{"formula": "uranyl fluoride", "sg": "#166", "case": "2D sheet, thickness 1 layer", "xc": "r2SCAN+D3(BJ)", "ionization energy [eV]": 9.22}
{"formula": "Rh2WO6", "sg": "#136", "case": "(001) surface plane, 4.5-Å-thick slab", "xc": "r2SCAN", "ionization energy [eV]": 4.87}
{"formula": "indium phosphide", "case": "thin film exposing the (100) face, thickness ~14 Å, N replacing the outermost P atoms", "xc": "HSE06", "ionization energy [eV]": 5.23}
{"formula": "SrP2", "sg": "P21/c", "case": "(001) surface, 5.9 Å film", "xc": "PBEsol", "ionization energy [eV]": 3.71}
{"formula": "CaTi2WO8", "sg": "C2/m", "case": "(100) surface, 10.5 Å film", "xc": "optB86b-vdW", "ionization energy [eV]": 6.93}
{"formula": "bismuth selenobromide", "case": "S replacing Se (S_Se) in a sheet, substitution level 1/12", "xc": "vdW-DF3-opt1", "remark": "doubtful", "ionization energy [eV]": 6.44}
{"formula": "BaMnPtO6", "sg": "P312", "case": "(11-20) surface, 10.2 Å film", "xc": "HISS", "ionization energy [eV]": 7.28}
{"formula": "SnH2F2", "sg": "#4", "case": "2D sheet, thickness 1 layer", "xc": "LDA", "ionization energy [eV]": 6.37}